Simulation summary

monoclinic hafnium oxide [No. 14], scandium-for-hafnium substitution next to a silicon-for-hafnium substitution, charge -1, C1 symmetry / HSE06 at r2SCAN's lattice / average distance between the defect Si atom and 3 neighboring O atoms 1.662 angstrom
theta-alumina, hafnium-for-aluminum substitution next to a silicon-for-aluminum substitution, charge 0, Cs symmetry / r2SCAN meta-GGA / average distance between the defect Si atom and 3 neighboring O atoms 1.718 angstrom / total spin magnetic moment 0 Bohr magnetons
hafnon (hafnium silicate), antisite silicon on the hafnium sublattice, charge -1, C1 symmetry / PBEsol at r2SCAN's lattice / average distance between the defect Si atom and 3 neighboring O atoms 1.810 angstrom
C-type yttrium oxide, silicon-for-yttrium substitution, charge -1, C1 symmetry / r2SCAN meta-GGA / average distance between the defect Si atom and 3 neighboring O atoms 1.701 angstrom / total spin magnetic moment 0 Bohr magnetons